Ca2Sc4P3O2 in I4/mmm was studied in r2SCAN, where its ω_p equals 2.71 eV, its Fermi velocity v_F (rms) equals 3.64 ×10⁵ m/s, its product of resistivity and mean free path equals 26.1 ×10⁻¹⁶ Ω m², its plasma frequency along the direction where it is lowest equals 0.87 eV, its largest principal plasma frequency equals 3.27 eV and its ρ × λ (best axis) equals 18.1 ×10⁻¹⁶ Ω m².